| compound | system | theory | remark | F-Y distance in the product between the atoms that were meant to bond [Å] | length of the new B-O bond in the product [Å] |
|---|---|---|---|---|---|
| bare bixbyite Y2O3(111) | ligand transfer O* + BF3 → O-BF2* + F*, which hands F to a top Y atom (originally bonded to 5 O), 1.94 nm² cell | r²SCAN+rVV10 | the ligand ends on another atom | 4.19 | 1.33 |